Calculated properties

Crystal & Space group & Functional & Cell volume per atom [Å3/atom] \\
\hline
CdCu$_{2}$SiS$_{2}$Se$_{2}$ & C2, #5 & PET-MAD-S 1.6 (machine-learned potential) & 20.7 \\
Al$_{2}$Ag$_{2}$Y & I4/mmm, #139 & r2SCAN & 20.0 \\